1. GaAsO4 (I-4): PET-OMat-S (machine-learned potential) (remark: without LO-TO splitting) maximum zone-center phonon frequency (no LO-TO splitting) 859 cm^-1
2. Y2IrNi3 (R-3m, no. 166): AM05 atomic volume 15.4 A^3/atom
3. HfCuSi2 (P4/nmm), -1.2% biaxial strain in the (001) plane: HSE06 atomic volume 15.0 A^3/atom
4. C2F6S (P21/m, no. 11), under an applied pressure of 3 GPa: r²SCAN+D3(BJ) distance from F to its farthest first-shell neighbor 1.565 angstrom, ΔV/V -14.60 %
5. L10 FePt (P4/mmm), +1% uniaxial strain along [100]: PBEsol minimum optical phonon frequency ω_min at the Γ point (imaginary modes negative) 166.6 cm^-1
6. Ti2W3N5 (P-6m2, no. 187): MS-PBEl DOS near EF (about ±0.2 eV) 0.281 states/eV per atom
7. SrPbSe2 (P4/mmm, no. 123): PBEsol Debye characteristic temperature from elastic data 220.8 K
8. RbAu (Fm-3m, no. 225), same cell size and shape as CsAu: vdW-DF-cx calculated bandgap energy 2.34 eV
9. FeCoAl2 (Fm-3m), at 10 GPa: MS2 atomic volume 10.9 A^3/atom
10. KInCl4 (I41/a, no. 88): r2SCAN mass density 2.713 g/cm^3, mean NN distance 2.525 angstrom, lattice constant a 6.900 angstrom, length of lattice vector c 15.21 angstrom, average distance from In to its 4 nearest neighbors 2.388 angstrom
11. ordered Mg0.75Zn0.25O (Cmmm, no. 65), biaxial ε∥ = +3.6%, (001) plane: r2SCAN distance from Mg to its farthest first-shell neighbor 2.184 angstrom, strain perpendicular to the (001) plane -1.617 %
12. Ba2V2Se2OF2 (I4/mmm, no. 139), uniaxial strain ε = -0.75% along [100]: HSE06 (remark: not the ground state) maximum local spin moment 2.384 Bohr magnetons, energy difference ΔE with respect to the unstrained lattice 0.421 meV/atom, uniaxial stress (tension positive) -0.936 GPa
13. SrLi2PtPb (I4mm, no. 107): BEEF-vdW (remark: doubtful: it includes the strain energy of another functional's geometry) formation energy from the elements -0.47 eV/atom
14. β-TiCu3, uniaxial strain ε = -3% along [010]: WC DOS near EF (about ±0.2 eV) 0.675 states/eV per atom
15. In4Ga3N7 (R3m, no. 160): PBEsol elastic stiffness constant C44 54.14 GPa, Poisson's ratio from the Hill-averaged bulk and shear moduli 0.311, Vickers hardness (empirical model) 9.840 GPa, speed of sound (longitudinal, polycrystalline) 5.986 km/s, polycrystalline shear wave velocity 3.134 km/s, Debye characteristic temperature from elastic data 436.1 K
16. TiGeSi (C2/c, no. 15): r2SCAN resistivity ρ at 300 K 13.2 uOhm cm
17. CaNiAu (Imma, no. 74): PBEsol+DMFT largest lasting magnetic moment of any d shell in the paramagnetic regime 0.094 Bohr magnetons, maximum short-time (τ = 0) d-shell moment 0.944 Bohr magnetons, quasiparticle mass renormalisation 1.313
18. Ni5Al3 (Cmmm, no. 65), biaxial ε∥ = +3%, (010) plane: r2SCAN lattice constant a 6.787 angstrom, unit cell dimension b 7.139 angstrom, length of lattice vector c 3.837 angstrom, mass density 6.689 g/cm^3, mean NN distance 2.447 angstrom, smallest first-neighbour distance of nickel 2.429 angstrom; vs observed: unstrained Ni5Al3 (Cmmm): density 6.7 g/cm³
19. V2CSb (P63/mmc): HSE06 B0 145 GPa
20. Hf2Ti2CN3 (P4mm, no. 99): HSE06 (remark: without LO-TO splitting) maximum zone-center phonon frequency (no LO-TO splitting) 682 cm^-1
21. Hg4BeS4Te (Imm2, no. 44): PET-MAD-S 1.6 (machine-learned potential) formation energy from the elements -0.33 eV/atom
22. MgZn4SSe4 (I-4m2), -2% uniaxial strain along [001]: vdW-DF3-opt2 energy difference ΔE with respect to the unstrained lattice 1.412 meV/atom, uniaxial stress (tension positive) -0.835 GPa
23. ordered ZnZr0.5Ti0.5 (P4mm, no. 99): r2SCAN basal-plane resistivity due to electron-phonon scattering at room temperature 45.09 uOhm cm, phonon contribution to the c-axis resistivity at room temperature 92.67 uOhm cm, dimensionless electron–phonon coupling λel-ph 0.719, electronic mean free path at room temperature 2.786 nm
24. SrPbF6 (R-3, no. 148), same cell size and shape as SrSnF6: HSE06 calculated minimum direct band gap 6.302 eV